First-principles data

| formula | case | functional | remark | energy relative to the rutile phase [meV per formula unit] |
|---|---|---|---|---|
| brookite TiO2 with 2 Bi substituting for Ti and 1 O vacancy per 8 formula units | lowest arrangement found, stress-free | GGA-PBEsol | the same calculation in r2SCAN+rVV10 missed its lab check; the brookite cell is partly reconstructed; these methods wrongly put other TiO2 phases below rutile; the brookite cell's phonons weren't tested | -92.0 |
| α-PbO2-type TiO2 co-doped with 1 La on Ti sites and 1 F on O sites in 8 formula units | lowest arrangement found, stress-free | DFT-LDA | the same calculation in r2SCAN+rVV10 missed its lab check; the rutile cell is partly reconstructed; the α-PbO2-type cell is partly reconstructed; these methods wrongly put other TiO2 phases below rutile; the α-PbO2-type cell's phonons weren't tested | -74.7 |
| Ti-site co-substituted α-PbO2-type TiO2 (1 La + 1 Sb, 8-f.u. cell) | lowest arrangement found, stress-free | GGA-PBEsol | the same calculation in r2SCAN+rVV10 missed its lab check; the rutile cell is partly reconstructed; functionals give different forms of the rutile cell; the α-PbO2-type cell is partly reconstructed; these methods wrongly put other TiO2 phases below rutile; the α-PbO2-type cell's phonons weren't tested | -70.4 |
| Ti-site co-substituted α-PbO2-type TiO2 (1 La + 1 Ta, 8-f.u. cell) | lowest arrangement found, stress-free | r²SCAN+rVV10 | this method missed its lab check; the rutile cell is partly reconstructed; the α-PbO2-type cell is partly reconstructed; these methods wrongly put other TiO2 phases below rutile; the α-PbO2-type cell's phonons weren't tested | -138.7 |
| Ca-doped, O-deficient anatase TiO2 (1 Ca_Ti + 1 V_O in 12 f.u.) | lowest arrangement found, stress-free | HSE06 on r²SCAN+rVV10 geometries | the same calculation in r2SCAN+rVV10 missed its lab check; the rutile cell is partly reconstructed; the rutile cell can't hold a distortion that may lower it; these methods wrongly put other TiO2 phases below rutile | -149.3 |
| brookite TiO2 with 2 Dy substituting for Ti and 1 O vacancy per 16 formula units | lowest arrangement found, stress-free | GGA-PBEsol | the same calculation in r2SCAN+rVV10 missed its lab check; the rutile cell is partly reconstructed; the rutile cell can't hold a distortion that may lower it; the brookite cell is partly reconstructed; these methods wrongly put other TiO2 phases below rutile; the brookite cell's phonons weren't tested | -54.6 |
| anatase TiO2 with 2 Ga for Ti and 1 O vacancy in 12 formula units | lowest arrangement found, stress-free | GGA-PBEsol | the same calculation in r2SCAN+rVV10 missed its lab check; these methods wrongly put other TiO2 phases below rutile | -68.7 |
| anatase TiO2:B,H (1 B replacing Ti, 1 interstitial H, 8-formula-unit cell) | lowest arrangement found, stress-free | GGA-PBEsol | the same calculation in r2SCAN+rVV10 missed its lab check; these methods wrongly put other TiO2 phases below rutile | -13.5 |
| brookite TiO2 with 1 Ge for Ti in 8 formula units | stress-free | GGA-PBEsol | the same calculation in r2SCAN+rVV10 missed its lab check; these methods wrongly put other TiO2 phases below rutile; the brookite cell's phonons weren't tested | -27.9 |
| anatase TiO2 with 6 Ti replaced by Sn in a supercell of 8 formula units | one quasi-random cell, stress-free | GGA-PBEsol | the same calculation in r2SCAN+rVV10 missed its lab check; these methods wrongly put other TiO2 phases below rutile | 119.9 |
| anatase TiO2 co-doped with 1 In and 1 V on Ti sites per 8 formula units | lowest arrangement found, stress-free | DFT-LDA | the same calculation in r2SCAN+rVV10 missed its lab check; these methods wrongly put other TiO2 phases below rutile | 6.2 |
| α-PbO2-type TiO2 co-doped with 1 Al on Ti sites and 1 F on O sites in 16 formula units | lowest arrangement found, stress-free | r²SCAN+rVV10 | this method missed its lab check; these methods wrongly put other TiO2 phases below rutile; the α-PbO2-type cell's phonons weren't tested | -16.3 |
| Ti-site co-substituted α-PbO2-type TiO2 (1 Y + 1 Ta, 16-f.u. cell) | lowest arrangement found, stress-free | HSE06 on r²SCAN+rVV10 geometries | the same calculation in r2SCAN+rVV10 missed its lab check; the rutile cell can't hold a distortion that may lower it; these methods wrongly put other TiO2 phases below rutile; the α-PbO2-type cell's phonons weren't tested | -32.9 |
| α-PbO2-type polymorph of TiO2 with 1 substitutional Pb (Ti site) and 1 O vacancy per 16 TiO2 units | lowest arrangement found, stress-free | HSE06 on r²SCAN+rVV10 geometries | the same calculation in r2SCAN+rVV10 missed its lab check; the rutile cell is partly reconstructed; the rutile cell can't hold a distortion that may lower it; the α-PbO2-type cell is partly reconstructed; these methods wrongly put other TiO2 phases below rutile; the α-PbO2-type cell's phonons weren't tested | -37.0 |
| brookite TiO2 with 5 Zr for Ti in 8 formula units | one quasi-random cell, stress-free | r²SCAN+rVV10 | this method missed its lab check; these methods wrongly put other TiO2 phases below rutile; the brookite cell's phonons weren't tested | -17.9 |
| anatase TiO2 with 4 Ce for Ti in 8 formula units | one quasi-random cell, stress-free | GGA-PBEsol | the same calculation in r2SCAN+rVV10 missed its lab check; the rutile cell is partly reconstructed; the anatase cell is probably only metastable; the anatase cell is partly reconstructed; these methods wrongly put other TiO2 phases below rutile | 17.3 |
| brookite TiO2 with 2 Al for Ti and 2 Ta for Ti in 8 formula units | lowest arrangement found, stress-free | r²SCAN+rVV10 | this method missed its lab check; these methods wrongly put other TiO2 phases below rutile; the brookite cell's phonons weren't tested | -18.1 |
| In/Cl co-substituted anatase TiO2 with 1 In on the Ti sublattice and 1 Cl on the O sublattice per 8 f.u. | lowest arrangement found, stress-free | r²SCAN+rVV10 | this method missed its lab check; functionals give different forms of the anatase cell; these methods wrongly put other TiO2 phases below rutile | 106.1 |
| α-PbO2-type polymorph of TiO2 with 2 substitutional Lu (Ti site) and 1 O vacancy per 16 TiO2 units | lowest arrangement found, stress-free | DFT-LDA | the same calculation in r2SCAN+rVV10 missed its lab check; the rutile cell can't hold a distortion that may lower it; the α-PbO2-type cell is partly reconstructed; these methods wrongly put other TiO2 phases below rutile; the α-PbO2-type cell's phonons weren't tested | -33.7 |
| α-PbO2-type polymorph of TiO2 with 2 substitutional Gd (Ti site) and 1 O vacancy per 12 TiO2 units | lowest arrangement found, stress-free | GGA-PBEsol | the same calculation in r2SCAN+rVV10 missed its lab check; the rutile cell is partly reconstructed; the rutile cell can't hold a distortion that may lower it; the α-PbO2-type cell is partly reconstructed; these methods wrongly put other TiO2 phases below rutile; the α-PbO2-type cell's phonons weren't tested | -82.3 |
| Sn-substituted brookite TiO2 (1 Sn replacing Ti per 16 formula units) | stress-free | HSE06 on r²SCAN+rVV10 geometries | the same calculation in r2SCAN+rVV10 missed its lab check; these methods wrongly put other TiO2 phases below rutile; the brookite cell's phonons weren't tested | -31.5 |
| brookite TiO2 with 2 Nd substituting for Ti and 1 O vacancy per 8 formula units | lowest arrangement found, stress-free | HSE06 on r²SCAN+rVV10 geometries | the same calculation in r2SCAN+rVV10 missed its lab check; the rutile cell is partly reconstructed; the brookite cell is probably only metastable; the brookite cell is partly reconstructed; these methods wrongly put other TiO2 phases below rutile; the brookite cell's phonons weren't tested | -166.8 |
| brookite TiO2 with 3 Zr for Ti in 8 formula units | one quasi-random cell, stress-free | HSE06 on r²SCAN+rVV10 geometries | the same calculation in r2SCAN+rVV10 missed its lab check; the brookite cell is partly reconstructed; these methods wrongly put other TiO2 phases below rutile; the brookite cell's phonons weren't tested | -48.3 |
| α-PbO2-type TiO2 with 1 Al for Ti and 1 Sb for Ti in 8 formula units | lowest arrangement found, stress-free | HSE06 on r²SCAN+rVV10 geometries | the same calculation in r2SCAN+rVV10 missed its lab check; these methods wrongly put other TiO2 phases below rutile; the α-PbO2-type cell's phonons weren't tested | 15.8 |
| Al/F co-substituted anatase TiO2 with 1 Al on the Ti sublattice and 1 F on the O sublattice per 8 f.u. | lowest arrangement found, stress-free | HSE06 on r²SCAN+rVV10 geometries | the same calculation in r2SCAN+rVV10 missed its lab check; these methods wrongly put other TiO2 phases below rutile | -50.2 |
| Zr-substituted brookite TiO2 (2 Zr replacing Ti per 8 formula units) | one quasi-random cell, stress-free | GGA-PBEsol | the same calculation in r2SCAN+rVV10 missed its lab check; these methods wrongly put other TiO2 phases below rutile; the brookite cell's phonons weren't tested | -52.0 |
| α-PbO2-type TiO2 co-doped with 1 Sc on Ti sites and 1 Cl on O sites in 8 formula units | lowest arrangement found, stress-free | r²SCAN+rVV10 | this method missed its lab check; these methods wrongly put other TiO2 phases below rutile; the α-PbO2-type cell's phonons weren't tested | 32.2 |
| Ti-site co-substituted α-PbO2-type TiO2 (1 Zn + 1 W, 8-f.u. cell) | lowest arrangement found, stress-free | GGA-PBEsol | the same calculation in r2SCAN+rVV10 missed its lab check; these methods wrongly put other TiO2 phases below rutile; the α-PbO2-type cell's phonons weren't tested | -22.7 |
| α-PbO2-type TiO2 with 1 Si for Ti in 8 formula units | stress-free | HSE06 on r²SCAN+rVV10 geometries | the same calculation in r2SCAN+rVV10 missed its lab check; these methods wrongly put other TiO2 phases below rutile; the α-PbO2-type cell's phonons weren't tested | -5.0 |
| Ba-doped, O-deficient anatase TiO2 (1 Ba_Ti + 1 V_O in 8 f.u.) | lowest arrangement found, stress-free | HSE06 on r²SCAN+rVV10 geometries | the same calculation in r2SCAN+rVV10 missed its lab check; the rutile cell is partly reconstructed; the anatase cell is probably only metastable; the anatase cell is partly reconstructed; these methods wrongly put other TiO2 phases below rutile | -108.9 |
| TiO2 in the α-PbO2 structure with 2 Ti replaced by Sn in a cell of 8 formula units | one quasi-random cell, stress-free | GGA-PBEsol | the same calculation in r2SCAN+rVV10 missed its lab check; these methods wrongly put other TiO2 phases below rutile; the α-PbO2-type cell's phonons weren't tested | -35.5 |
| α-PbO2-type TiO2 co-doped with 1 Y on Ti sites and 1 F on O sites in 16 formula units | lowest arrangement found, stress-free | DFT-LDA | the same calculation in r2SCAN+rVV10 missed its lab check; the rutile cell can't hold a distortion that may lower it; these methods wrongly put other TiO2 phases below rutile; the α-PbO2-type cell's phonons weren't tested | -39.5 |